First-principles data

a Ga dangling bond (backed by two As and one O) near the interface of Al2O3 on cation-terminated In0.5Ga0.5As(001), 0.5 Å into the In0.5Ga0.5As from interface 1, the upper cation-terminated (001) face of In0.5Ga0.5As against Al2O3, total charge 0, reaction: Ga• + H2O → Ga-OH + H; r2SCAN+rVV10 (remark: one path at one site in one model; the released atom ends up bonded, not free; not checked against measurements); relative energy of the transition state (zero: separated neutral dangling bond and H$_2$O gas molecule): 0.21 eV
•Si≡Si3 defect near the HfO$_2$/Si(001) interface, 0.7 Å into the Si from interface 2, the lower (001) face of Si against HfO2, total charge 0, reaction: Si• + H2O → Si-OH + H; HISS (remark: one path at one site in one model; the released atom ends up bonded, not free; an end point may not be fully relaxed; more than one step, with one saddle converged; not checked against measurements); relative energy of the transition state (zero: separated neutral dangling bond and H$_2$O gas molecule): -0.29 eV
•Si≡Si3 defect near the HfSiO$_4$/Si(001) interface, 0.6 Å into the Si from interface 1, the upper (001) face of Si against HfSiO4, total charge 0, reaction: Si• + H2O → Si-OH + H; r2SCAN+rVV10 (remark: one path at one site in one model; the released atom ends up bonded, not free; an end point may not be fully relaxed; more than one step, with one saddle converged; not checked against measurements); relative energy of the transition state (zero: separated neutral dangling bond and H$_2$O gas molecule): 0.34 eV
a Si dangling bond (backed by two O and one Si) near the interface of SiO2 on Si0.75Ge0.25(110) strained to Si, 1.4 Å into the amorphous SiO2 from interface 1, total charge 0, reaction: Si• + H2O → Si-OH + H; HISS (remark: one path at one site in one model; the released atom ends up bonded, not free; an end point may not be fully relaxed; more than one step, with one saddle converged; not checked against measurements); relative energy of the transition state (zero: separated neutral dangling bond and H$_2$O gas molecule): 0.43 eV